Simulation summary

Fe4SnAs12 (space group Im-3) by r²SCAN -> Fe spin moment magnitude (with SOC) 1.21 μB
HfTi2V (space group P4/mmm) by r²SCAN -> Hf spin moment magnitude (with SOC) 0.18 μB, V spin moment magnitude (with SOC) 2.18 μB
FePtCu (space group P21/m, No. 11) by r²SCAN -> Fe spin moment magnitude (with SOC) 3.18 μB, Pt spin moment magnitude (with SOC) 0.29 μB, net spin magnetic moment including spin–orbit interaction 3.34 μB per formula unit
Li2NpO4 (space group Pnma) by r²SCAN -> Np spin moment magnitude (with SOC) 0.85 μB
Sc8Fe2Pt (space group C2/m, No. 12) by r²SCAN -> Fe spin moment magnitude (with SOC) 1.94 μB
MoCoPt6 (space group C2/m, No. 12) by r²SCAN -> Mo spin moment magnitude (with SOC) 0.14 μB, Co spin moment magnitude (with SOC) 2.25 μB, net spin magnetic moment including spin–orbit interaction 2.34 μB per formula unit
KNa2PuBr6 (space group R3, No. 146) by r2SCAN+U -> Pu spin moment magnitude (with SOC) 4.65 μB, net spin magnetic moment including spin–orbit interaction 4.86 μB per formula unit
Rb4Ac3PuS8 (space group R-3m, No. 166) by r2SCAN+rVV10 -> Pu spin moment magnitude (with SOC) 4.61 μB, net spin magnetic moment including spin–orbit interaction 4.85 μB per formula unit
Ta3VFe2 (space group P4/mmm, No. 123) by r²SCAN -> V spin moment magnitude (with SOC) 1.11 μB, Fe spin moment magnitude (with SOC) 1.51 μB
CuMnTe4O10 (space group P42/nbc) by r2SCAN+U -> Cu spin moment magnitude (with SOC) 0.69 μB, Mn spin moment magnitude (with SOC) 4.32 μB
TlCrGeSe3 (space group P21/m) by r2SCAN+rVV10 -> Cr spin moment magnitude (with SOC) 2.91 μB, net spin magnetic moment including spin–orbit interaction 3.00 μB per formula unit
Na2PaBr6 (space group P-31c, No. 163) by r2SCAN+rVV10 -> Pa spin moment magnitude (with SOC) 0.90 μB, net spin magnetic moment including spin–orbit interaction 0.94 μB per formula unit